| Formula | Symmetry | Case | Theory | ¹⁴N principal hyperfine coupling constant (smallest in magnitude) [MHz] | Intermediate-magnitude principal value of the ¹⁴N hyperfine tensor [MHz] | ¹⁴N hyperfine A-tensor eigenvalue with the largest absolute value [MHz] | Core contribution to A_iso(¹⁴N) [MHz] |
|---|---|---|---|---|---|---|---|
| h-BN | P63/mmc | vacancy of N, at the measured lattice, charge 0, spin 1/2, about Cs symmetry, nucleus: N with 3 B at 1.44 to 1.45 Å, 4.38 Å from the atom with the most spin, mean of 2 alike | HSE06 | 1.15 | 1.16 | 2.43 | -0.32 |
| beta-N4Si3 | - | Mn substitutional on Si, charge -2, spin 5/2, about Cs symmetry, nucleus: N with 2 Si at 1.65 Å and 1 Mn at 1.98 Å, 1.98 Å from the atom with the most spin | HSE06 | 0.32 | 0.89 | 1.65 | -0.34 |
| sinoite (N2OSi2) | - | complex of a H interstitial defect and a B substitutional on Si, charge +1, spin 1/2, about C1 symmetry, nucleus: N with 1 B at 1.64 Å and 2 Si at 1.80 to 1.82 Å, with the most spin | HSE06 | -7.62 | -7.69 | 103 | -37.0 |
| wurtzite GaN | P63mc | Al on Ga's site next to a vacancy of Ga, charge -2, spin 1/2, about C1 symmetry, nucleus: N with 4 Ga at 1.95 to 1.97 Å, 2.97 Å from the atom with the most spin | HSE06 | 3.07 | 3.07 | 8.96 | -1.82 |